{"formula": "La8Rh5Cu", "sg": "I-4", "xc": "DFT-r2SCAN", "states at the Fermi level per eV per atom of its element (La 5d)": 0.28, "states at the Fermi level per eV per atom of its element (La 4f)": 0.032, "states at the Fermi level per eV per atom of its element (Rh 4d)": 0.079, "states at the Fermi level per eV per atom of its element (Cu 3d)": 0.026}